DFT results

With DFT-r2SCAN, we obtain for MnTi<sub>2</sub> [No. 140] a ⟨μ<sub>spin</sub>(Mn)⟩ within atomic spheres of 2.57 Bohr magnetons.